Computed values

Formula, Space group, Case, Functional, Remark, Phonon thermal conductivity degradation (T = 300 K) [%], Increase in inverse thermal conductivity at 300 K [m K/kW]
wurtzite ZnO, -, "substitutional Cr impurity at the Zn site, charge state +2, 2 unpaired electrons, free-carrier scattering neglected, defect concentration 1 × 10²⁰ cm⁻³, directionally averaged", PBEsol (partly with r2SCAN force constants) + T-matrix and Boltzmann transport, the same calculation in r2SCAN missed its lab check on dopants that give free carriers; the defect's scattering is probably a little low; leaves out scattering by the defect's spin or reorientation, 23, 6.6
rhombohedral ZnInGaO4, R3m, "substitutional Ag impurity at the In site, ordered model, q = 0, 2 unpaired e⁻, defect density 1e20 cm⁻³, orientational average", r2SCAN + T-matrix and Boltzmann transport, "this method missed its lab check; leaves out scattering by the defect's spin or reorientation; the change in the bonds probably reaches beyond the atoms calculated; the real, disordered material conducts heat much less well; probably a little high, from the phonon mesh", 4.8, 2.1
zinc-blende InP, F-43m, "Cl on P's site, neutral, Cl relaxed off the site, like an interstitial beside a vacancy, 1e20 defects/cm³", r2SCAN + T-matrix and Boltzmann transport, "this method missed its lab check; rough, as an atom is too loosely held to be harmonic", 79, 58
c-In2O3, -, "N in an interstitial position, 1×10²⁰ cm⁻³ of defects in the +3 charge state, neglecting phonon-carrier scattering", HSE06 (partly with r2SCAN force constants) + T-matrix and Boltzmann transport, "the same calculation in r2SCAN missed its lab check on dopants that give free carriers; the defect's scattering is probably a little low; rough, as an atom is too loosely held to be harmonic", 25, 26